DFT results

Crystal	Case	Functional	Remark	Initial-state C 1s binding-energy shift caused by the defect (mean over 4 atoms 3.1 Å from the defect's centre) [eV]	Initial-state O 1s binding-energy shift caused by the defect (one atom 3.1 Å from the defect's centre) [eV]	Initial-state Si 2p binding-energy shift caused by the defect (one atom 3.1 Å from the defect's centre) [eV]	Initial-state Si 2p binding-energy shift caused by the defect (one atom 3.2 Å from the defect's centre) [eV]
SiO$_2$/4H-SiC(11$\bar{2}$0)	C dangling bond (backed by three Si) (charge -1; 0.8 Å into the 4H-SiC from the interface; nearest its centre are C at 0.0 Å, Si at 1.8 Å and Si at 1.8 Å) in a stack	PBEsol on HSE06 geometries	atoms' shifts narrowly missed their lab check; one small model of the interface	-0.54	-0.63	-0.50	-0.57